Calculated properties

a-HfO$_{2}$ (6.7 OH/nm²), reaction HfCl4 → HfCl3* + Cl* at a full inhibitor layer of butyltrihydroxysilane (bound by Si(nBu)(OH)3 + OH* → SiC4H11O3* + H2O; 4.2 per nm²), 10 Pa gas pressure, 1.19 nm² cell by transition-state theory on HSE06-D3(BJ)//r2SCAN+rVV10 (remark: not checked against measurements; a lower path may exist; from a constrained structure, not a true saddle; one patch of a glass that a learned potential made; the reference layer relaxed to a lower form; the top is only an upper limit; the top may be a constrained point on the way into the layer; with estimated vibrations) → base-10 logarithm of the unimolecular rate constant from the adsorbed state in s⁻¹ at 250 °C 2.5